With HSE06 hybrid DFT, we obtain for Y$_3$ScAl$_4$O$_{12}$ (Pm, #6) a ρ$_{calc}$ of 5.112 g cm⁻³, a mean NN distance of 1.957 Å, an a-axis lattice constant of 5.106 Å, a length of lattice vector b of 7.327 Å, a c-axis length of 5.310 Å and a β (conventional cell) of 90.30 deg.

Calculations on the (10-10) surface of Mg3IrCu2 (P-3m1) (3.8 Å film) with r2SCAN+SOC yield a surface energy per unit area of 1.24 J/m².

With HSE06 hybrid DFT, we obtain for a neutral vacancy on the O sublattice (next to 1 Al and 2 V) in AlVO$_4$ (P2/c, #13) (24-atom simulation cell) an avg. 1NN radial relaxation around the defect (+ outward, − inward) of 0.182 Å and a maximum host-atom displacement of 0.234 Å.

Calculations on MnHfF6 (Fm-3m) with HSE12 yield a calculated largest energy gap near the Fermi level of 6.534 eV, a calculated gap between the highest occupied and lowest unoccupied levels of 6.534 eV and a highest spin moment of any atom of 4.491 μ_B.

With r2SCAN+D3(BJ), we obtain for neutral antisite As on the Ga sublattice (site 1 of 2) in ordered In$_{0.5}$Ga$_{0.5}$As (I$\bar{4}$2m, #121) (32-atom cell, chemical potentials of the pure elements) an E$_f$ of 2.35 eV.

With rVV10, we obtain for the (10-10) surface of PtCu2 (P-3m1) (9.2 Å film) (remark: doubtful: it includes the strain energy of another functional's geometry) a surface energy per unit area of 1.82 J/m².

With r2SCAN meta-GGA, we obtain for a (10$\bar{1}$0)-oriented slab of MgZrAl (roughly 14 angstroms thick, using the ordered phase's crystallographic axes) a workfunction of 3.90 eV.

With r2SCAN meta-GGA, we obtain for Pt$_{12}$CoNi$_2$ (I4/m, #87) a ρ$_{calc}$ of 19.06 g cm⁻³, a mean NN distance of 2.710 Å, an a-axis lattice constant of 6.128 Å, a c-axis length of 11.68 Å, an average distance between Ni and its 12 nearest neighbours of 2.737 Å and an average distance between Co and its 12 nearest neighbours of 2.737 Å.